{"compound": "YScS3", "space_group": "R3c", "method": "evGW0 from r²SCAN", "least direct gap by evGW0 [eV]": 3.98}
{"compound": "Ba3SrGa2Sb2O12", "space_group": "P63mc", "method": "evGW0 from r²SCAN", "least direct gap by evGW0 [eV]": 4.04}
{"compound": "Li2O", "space_group": "Fm-3m", "method": "evGW0 from r²SCAN", "least direct gap by evGW0 [eV]": 9.11}
{"compound": "BeAl2GeN4", "space_group": "I-42m", "method": "evGW0 from r²SCAN", "least direct gap by evGW0 [eV]": 5.36}